Calculated properties

Compound, Space group, Case, Method, Result
Y₂InAs₃ (yttrium indium arsenide), P6̄m2, -, PET-MAD-S 1.6 (machine-learned potential), cell volume per atom 25 A^3/atom
SnSTe, -, two-dimensional (2D) nanosheet, DFT (r2SCAN), DOS within ~0.2 eV of EF 0.360 states/eV per atom